Q: What does DFT (PBEsol) give for the band of the Ru-C stretch of CH bonded to two C and Ru (mixed with the skeletal bend at CH bonded to two C and Ru; one mode per cell) at the reacting site after the step Ru(chd)(CO)3 → Ru(chd)(CO)2* + CO (chd = 1,3-cyclohexadiene) on β-Si3N4(0001) with 6.0 NH2 and 6.0 NH per nm² (1.5 nm² cell) (remark: the product may have lower forms)?
A: The average length of the stretching bonds is 2.143 Å.

Q: What does r2SCAN+rVV10 give for the etch step (*Ge)2(*SiH)Ge• + CF3I(g) → (*Ge)2(*SiH)GeI + CF3(g) (the dangling bond taking I from CF3I) on Si0.5Ge0.5(100)-2×1 with one H saturating the dangling bond of each dimer atom (computational cell spanning 1.22 nm² in the surface plane) (remark: its k-points omit Γ, so the gap may be too wide; one random arrangement of the alloy)?
A: The pre-reaction highest occupied energy level of the slab with respect to vacuum is -5.00 eV, the slab LUMO energy vs. vacuum before the reaction step is -4.11 eV, the highest occupied eigenvalue of the reacted slab, referenced to the vacuum level, with no gas-phase products present is -5.35 eV and the lowest unoccupied orbital energy ε_LUMO of the slab relative to E_vac (post-step, any volatile product removed) is -3.68 eV.

Task: estimate the r2SCAN on r2SCAN+rVV10 geometries result for a C atom (in C5H7O2; bonded to 3 H and C; one of 2 alike) of reacted acetylacetone (enol) (split into C5H7O2 (on Zr) and H (on O)) on bare (001) surface of monoclinic ZrO2 (adsorbate coverage of 0.93 per nm²) (remark: the surface is metastable, as it has a lower form; other products may be lower).
Answer: Bader charge on C in the ground state -0.07 e, final-state Bader charge of C, including the core-hole charge -1.18 e, extra electrons in the adsorbate's Bader volumes with the core hole relative to the ground state (overestimate of charge transfer) 0.13 and max–min spread in initial-state C 1s chemical shifts among like atoms 0.17 eV

Q: What does transition-state theory with Eckart tunneling on ωB97M-V//ωB97X-D3(BJ) give for the gas-phase ligand exchange Ti(CH3)Cl3 + Al(N(CH3)2)3 → Ti(N(CH3)2)Cl3 + Al(N(CH3)2)2(CH3) (remark: not checked against measurements; overstated, as the saddle lies below the reactants; the pair may be trapped as a complex)?
A: The common logarithm of the limiting high-pressure reaction probability per collision at 100 °C is -6.9, the common logarithm of the limiting high-pressure reaction probability per collision at 200 °C is -7.1, the common logarithm of the limiting high-pressure reaction probability per collision at 300 °C is -7.2 and the common logarithm of the limiting high-pressure reaction probability per collision at 400 °C is -7.2.

Q: What does HSE06 hybrid DFT give for Zr substituting for Si adjacent to F substituting for O in α-quartz silicon(IV) oxide [P3_221, No. 154] (most stable configuration of each charge state) (remark: not checked against measurements)?
A: The P_min (q = +1, EF at VBM), lowest principal value of the elastic dipole tensor Pij (P > 0 for expansion) is -3.6 eV, the P2 (principal elastic dipole components ordered P1 ≤ P2 ≤ P3, positive = expansive), q = +1, EF = E_VBM is 1.8 eV and the highest principal component of the elastic dipole tensor, P_max (charge state +1, Fermi level at the valence band maximum, positive for expansion of the host) is 7.0 eV.

Task: estimate the r2SCAN ΔSCF on r2SCAN+rVV10 geometries result for a Si atom (bonded to 2 Cl, and to O of the surface) of intact adsorbed SiCl2 on Si(100)-(2×1), with one OH and one H on each dimer, and every OH on the same side of the row (coverage 0.85 per nm²) (remark: its lab check passed, but had no case like this; the surface is metastable, as it has a lower form; at best metastable, as a reacted form is lower).
Answer: binding energy Eb of the silicon 2p3/2 level with respect to the vacuum level of the surface without adsorbates (calibrated to one measured line) 106.27 eV, Si 2p3/2 CLS relative to the substrate component 2.70 eV, ΔBE_initial(Si 2p3/2) vs. substrate peak 1.07 eV and core-hole screening contribution to the Si 2p3/2 BE shift relative to the substrate signal 1.63 eV

Q: What does HISS + one-dimensional multiphonon theory with HSE06 coupling give for a vacancy of Hf next to interstitial H in monoclinic HfO2 [P21/c] (net spin 1 μB at charge -2 and 0 μB at charge -3) (remark: one charge is never the lowest (negative U); the host also self-traps holes; from an extrapolated curve; near or past the s-wave limit, so it only shows fast capture; depends on where the coupling is taken; such values missed their lab check badly, and real capture can be far faster)?
A: The direct nonradiative multiphonon hole capture cross section at T = 300 K, initial charge state -3 is 9.7e-14 cm².

Task: estimate the ωB97X-D3(BJ) result for the metathesis reaction TiI4 + Ga(CH3)3 → Ti(CH3)I3 + Ga(CH3)2I in the gas phase.
Answer: TS entropy at 298 K and 1 bar relative to separated reactants (singlet pathway, step 1 of 2) -177.1 J/(mol K) and zero-point part of the activation enthalpy with respect to the separated reactants in step 1 of the 2-step singlet mechanism 5.2 kJ mol⁻¹

Task: estimate the PW6B95-D3(BJ)//ωB97X-D3(BJ) result for the product complex of the gas-phase ligand exchange SiCl3CH3 + Al(CH3)3 → SiCl2(CH3)2 + Al(CH3)2Cl (singlet) (remark: not checked against measurements).
Answer: ΔH_298 with respect to the isolated reactants -131.7 kJ mol⁻¹

Task: estimate the r2SCAN-D4/SMD//B3LYP-D4 with 12 explicit outer waters result for the electrode reaction [TeO2F(OH)3]²⁻ + 2H⁺ + 2e⁻ ⇄ [TeO2F(OH)]²⁻ + 2H2O (aqueous) (remark: the method's mean absolute error on like measurements is 0.30 V).
Answer: E⁰ vs. standard hydrogen electrode 0.91 V

Q: What does DLPNO-CCSD(T)/CBS//B3LYP-D4 plus ωB97M-V/SMD solvation give for the Si(SiH3)3–Cl + NH3 reaction in water (Si–Cl cleavage, cluster model of Si following a halogen etch) (associative attack at 1 molar etchant, with 3 more water molecules included explicitly) (remark: this method missed its lab check; no saddle was found, so a constrained structure stands in for it)?
A: The ΔG‡(TS2) with respect to the separated reactants for Si–Cl bond scission at 25 °C is 48.8 kJ mol⁻¹.

Q: What does ωB97M-V//ωB97X-D3(BJ) give for the gas-phase metathesis of Ta(CH3)3Cl2 with SiH3N(CH3)2 to form Ta(N(CH3)2)(CH3)2Cl2 and SiH3CH3 (remark: not checked against measurements)?
A: The reaction enthalpy ΔHr (298 K) is -73.5 kJ mol⁻¹, the ΔG_rxn (100 °C, 1 bar) is -68.4 kJ mol⁻¹, the ΔG_rxn (200 °C, 1 bar) is -66.9 kJ mol⁻¹, the ΔG_rxn (300 °C, 1 bar) is -65.3 kJ mol⁻¹ and the ΔG_rxn (400 °C, 1 bar) is -63.6 kJ mol⁻¹.

Q: What does r2SCAN meta-GGA give for Mn substituting for Ga adjacent to Ge substituting for Ga in wurtzite gallium mononitride (total spin moment of 4 μB in the +1 charge state and 5 μB in the 0 charge state) (remark: such barriers missed their lab check, and real ones can be far lower)?
A: The classical barrier to electron trapping by the defect in charge state +1, from configuration-coordinate curves is 0.20 eV, the non-radiative electron-capture barrier by Marcus theory, starting from charge state +1 is 0.23 eV and the Marcus activation energy for hole capture by the defect in charge state 0 is 0.07 eV.

Q: What does r2SCAN ΔSCF give for the nearest metal to an H on metal at an O vacancy holding one H (charge -1; with two electrons trapped on metals) in amorphous In-Ga-Zn-O (In:Ga:Zn = 1:3:2) (remark: not checked against measurements; a learned potential made the glass; without the cell's charged background, about 0.2 eV higher per unit of positive charge; some sites may ionize in a larger cell; some sites include a lasting rearrangement of the glass; most sites are probably less stable than at charge +1)?
A: The mean Ga 2p core-level binding-energy shift over 15 Ga sites (relative to the Ga mean in the defect-free film) is -0.15 eV, the Ga 2p CLS (min. of 15 Ga sites, site BE minus average Ga BE in the defect-free film) is -0.46 eV, the Ga 2p chemical shift with respect to the average Ga 2p binding energy in the defect-free film, highest of 15 sites where that atom is gallium is 0.16 eV, the average Ga 2p BE shift for the 11 sites with 3 O and 1 H nearest neighbors (vs. the Ga mean in the defect-free film) is -0.19 eV and the average Ga 2p BE shift for the 4 sites with 4 O and 1 H nearest neighbors (vs. the Ga mean in the defect-free film) is -0.04 eV.

Task: estimate the RPBE on r2SCAN+rVV10 geometries result for a ferroelectric o-phase (Pca21) Hf0.5Zr0.5O2 (001) layer between two grounded Mo (110) contacts (8 cation planes thick, ordered alloy, bcc Mo strained to fit the film, single domain, polarization counted from cubic fluorite, with In in place of all the outermost cations and 1/2 O removed for each outermost cation at its top interface, polarized toward the top interface) (remark: not checked against measurements; an interface reacted).
Answer: electric field in the film perpendicular to the interfaces (positive in the polarisation direction) 3.3 MV/cm

Task: estimate the PBEsol on r2SCAN geometries result for Ni_i in amorphous Y2O3 (EF halfway between the valence and conduction band edges) (remark: not checked against measurements; a learned potential made the glass).
Answer: equilibrium charge state 1 e

Q: What does PBEsol at r2SCAN's lattice give for N on O's site next to N on O's site in cubic Y2O3 [Ia-3] (charge +2, C2 symmetry, local vibrational mode: the only one, mainly a stretch of N-N) (remark: its lab check passed, but had no case like this)?
A: The harmonic frequency is 1429 cm-1.

Task: estimate the ωB97X-D3(BJ) result for the gas-phase protolysis Pt(CH3)3Cp + HBr → Pt(CH3)2CpBr + CH4.
Answer: bond length r(Pt–C) (reactant 1, reacting bond) 2.05 Å, Mayer bond index for the Pt-C bond that reacts in the first reactant 0.94, atomic charge of Pt in the first reactant from Hirshfeld population analysis 0.49 e, bond distance d(H–Br) (reactant 2, reacting bond) 1.42 Å and Mayer bond order (MBO) of the reactive H–Br bond in the second reactant 0.99

Task: estimate the HSE06 hybrid DFT result for Ga substituting for Al adjacent to C substituting for Al in alpha-aluminum(III) oxide [R-3c, No. 167] (charge 0, spin 1/2, about C1 symmetry, nucleus: Al with 6 O at 1.75 to 2.17 Å, 3.15 Å from the atom with the most spin, mean of 2 alike) (remark: this charge is never the stable one).
Answer: net spin within the atom's Voronoi cell 0.007 electrons, spin-up minus spin-down s occupation in the atom's PAW sphere 0.002 electrons, l = 1 component of the spin population in the atom's PAW sphere 0.002 electrons and d-orbital spin population in the atom's PAW sphere 0.001 electrons

Q: What does ωB97M-V/C-PCM//B3LYP-D4 give for H3O⁺-assisted hydrolysis of TaO(OH)2–OTaO(OH)2 (a cluster mimicking Ta2O5) at the Ta–O bond in water (explicit solvation by 3 extra waters, 1 molar etchant, hydrolytic mechanism) (remark: this method missed its lab check; the metal has fewer neighbors than in many solids, so may react far more easily than its film; the metal may hold too few waters; ωB97M-V's barriers on metals are below measured ones; forms with a further bridge, which can be much lower, were left out)?
A: The overall free-energy barrier ΔG‡ (25 °C, largest climb from the reactants or any earlier minimum) is 79.5 kJ mol⁻¹ and the base-10 logarithm of the per-bond Eyring rate in s⁻¹ at 25 °C and an etchant concentration of 1 mol L⁻¹ is -1.1.

Q: What does r2SCAN+rVV10 with HSE06 band edges give for I substituting for As in Al4Sb3As [P-43m, No. 215] (chemically ordered alloy) (remark: spin-orbit coupling matters here, and is left out; a charge may not be stable)?
A: The E(2+/+) - E_VBM is 1.16 eV, the E_CBM - E(2+/+) is 0.26 eV, the E(+/0) - E_VBM is 1.32 eV and the donor ionization energy (+/0) is 0.11 eV.

Q: What does LAK + Landauer transport give for Ti at the Σ11 (332)[1-10] symmetric tilt grain boundary in fcc Al (substituting for Al, 2.67 solute atoms per nm²) (remark: the same calculation in r2SCAN missed its lab check on pure metals' clean boundaries; may not be converged)?
A: The impurity-induced excess boundary resistance (resistance × area) is 0.239 fΩ m², the area-specific resistance is 0.620 fΩ m², the 1 − T̄ (T̄ = mean electron transmission probability) is 45.8 % and the areal Landauer conductance is 0.7386 ×10¹⁵ S/m².

Task: estimate the CCSD(T)//ωB97X-D3(BJ) result for the gas-phase protolysis W(NH2)3Cl2 + NH3 → W(NH2)4Cl + HCl (remark: the same calculation in ωB97M-V missed its lab check on activation energies; the saddle lies below the separated products; strong spin-orbit coupling is left out; its basis overbinds saddles with such heavy atoms, so the barrier is probably too low).
Answer: activation enthalpy at 298 K relative to the separated reactants on the doublet surface 27.5 kJ mol⁻¹

Task: estimate the r2SCAN+rVV10 result for one O atom on free-standing monolayer 1H-WSe2 with two Se vacancies, one in each face and as close as they can be (at the transition state for passing through) (remark: bonds of the sheet break open).
Answer: d⊥ from the sheet midplane 0.00 Å, Bader charge on O -1.19 e, magnetic moment on O within the projector augmented-wave sphere 0.08 μ_B, minimum O(guest)–W(sheet) distance 2.00 Å, maximum atomic displacement Δr_max within the membrane 0.38 Å and sheet distortion energy ΔE_dist 1.95 eV

Q: What does r2SCAN meta-GGA give for an In atom (bonded to 6 O at 2.14 to 2.46 Å) in a-InZnO (In:Zn = 5:1) (pristine structure from quench run 4) (remark: such values missed their lab check, which had only other elements; a learned potential made the glass)?
A: The QCC C_Q for In-115 is -62 MHz and the EFG asymmetry parameter η is 0.64.

Q: What does rev-vdW-DF2 give for Ni(iPr-dad)2 adsorbed on Ni/Si-terminated NiSi(111) precovered with 2.6 Si per nm² (1.54 nm² cell, iPr-dad: 1,4-diisopropyl-1,4-diazabutadiene)?
A: The smallest bond length between Ni of the adsorbate and Si of the surface is 2.39 Å, the longest intra-adsorbate C-C bond length is 1.53 Å, the maximum Ni–N bond distance in the adsorbate is 1.99 Å and the maximum C–N bond distance in the adsorbate is 1.49 Å.

Q: What does r2SCAN+rVV10 on rescaled rev-vdW-DF2 geometries give for a layer of atomic H on the N-terminated ε-TaN(10-11) surface (9.5 at./nm² of H) (remark: the same calculation in rev-vdW-DF2 missed its lab check on pure metals)?
A: The E_ads per H atom (reference ½ H2 gas, exothermic < 0) is -0.77 eV.

Q: What does RPBE on r2SCAN geometries give for Bi_i in amorphous Pd80Si20 (largest interstitial voids as initial sites, relaxed, arithmetic mean over sites) (remark: not checked against measurements; a learned potential made the glass)?
A: The E_sol (ref. bulk Bi) is 0.12 eV and the transition-state solution energy for the easiest hop, relative to bulk bismuth is 0.93 eV.

Task: estimate the r2SCAN on HSE06 geometries result for Y substituting for La adjacent to Hf substituting for La in hexagonal lanthanum sesquioxide (charge 0, spin 1/2, about C1 symmetry, nucleus: Hf with 6 O at 2.10 to 2.16 Å, part of the defect, 3.78 Å from the atom with the most spin) (remark: the isotropic part lacks core polarization).
Answer: A_iso(¹⁷⁷Hf) 13.6 MHz and ¹⁷⁷Hf dipolar HFC A_dip (A∥ = A_iso + 2A_dip) 0.28 MHz

Task: estimate the binary-encounter-Bethe (BEB) theory on G0W0 levels//ωB97X-D3(BJ) result for gaseous c-C4H3F5 (name: 1,1,2,2,3-pentafluorocyclobutane) (remark: not checked against measurements).
Answer: total electron-impact ionization cross section at 200 eV 11.8 Å², total electron-impact ionization cross section at 500 eV 7.67 Å² and total electron-impact ionization cross section at 1000 eV 4.86 Å²

Task: estimate the r2SCAN+rVV10 + harmonic transition-state theory on rescaled rev-vdW-DF2 geometries and vibrations result for inward H diffusion at stepped Ir(211) (H coverage 15.1 nm⁻² (11 atoms/cell), the most weakly held adatom going from its lowest-energy surface site to its lowest-energy site at depth ≤2.15 Å, the rest remaining adsorbed, no tunneling) (remark: not checked against measurements; a lower route may have been missed).
Answer: decadic logarithm of the 200 °C rate coefficient in s⁻¹ -2.2, decadic logarithm of the 300 °C rate coefficient in s⁻¹ 0.5 and decadic logarithm of the 400 °C rate coefficient in s⁻¹ 2.4

Q: What does HSE06 hybrid DFT give for Sn on Ga's site next to interstitial H in zinc-blende GaAs [F-43m] (charge +1, spin 1/2, about C3v symmetry) (remark: this charge is never the stable one)?
A: The total net spin on arsenic atoms is 0.40 electrons, the total net spin on gallium atoms is 0.14 electrons, the total net spin on hydrogen atoms is 0.14 electrons and the total net spin on tin atoms is 0.33 electrons.